DFT results

Calculations on Pd₂Nb (Immm, no. 71) (P = 12 GPa) with r2SCAN-L yield a calculated energy band gap of 0.0 eV.

With LDA, we obtain for ordered In₀.₈₇₅Al₀.₁₂₅N (Amm2, no. 38) (remark: doubtful: it includes the strain energy of another functional's geometry) a heat of formation of -0.4 eV atom⁻¹.

Calculations on HgKH₃ (Pm3̄m, no. 221) with PET-MAD-S 1.6 (machine-learned potential) yield an isotropic shear modulus μ (Hill approximation) of 22.98 GPa, a Hill-averaged Young's modulus of 59.55 GPa, an elastic stiffness coefficient c11 of 67.09 GPa, an elastic stiffness coefficient c12 of 39.36 GPa, an elastic stiffness coefficient c44 of 32.23 GPa and a Poisson's ratio (Hill) of 0.296.

With HSEsol, we obtain for antimony selenobromide (SbSeBr) (P3m1, no. 156) a calculated energy band gap of 1.3 eV. Measurements on SbSeBr (SbSI type, Pnma) find a band gap of 1.84 eV.

Calculations on Ga2AlAsSe3 (Cm) with PET-MAD-S 1.6 (machine-learned potential) yield a cell volume per atom of 25 Å³ per atom.

With MACE-MPA-0 (machine-learned potential), we obtain for Al₃Zn₃Ti₂ (Pmmm, no. 47) a lowest Γ-point phonon frequency excluding acoustic modes (imaginary reported as negative) of 128.0 cm⁻¹.

Calculations on Ga₄B₃N₆P (R3m, no. 160) with r²SCAN yield a cell volume per atom of 10 Å³ per atom.

With GGA-PBEsol, we obtain for Zn₂CaO₃ (Immm, no. 71) (remark: without LO-TO splitting) a maximum zone-center phonon frequency (no LO-TO splitting) of 628 cm⁻¹.